Calculated properties

Calculations on tetragonal V₅GaB₂ (vanadium gallium boride) (space group I4/mcm, no. 140) with r²SCAN yield a unit-cell parameter a of 5.797 Å and a unit cell dimension c of 10.88 Å.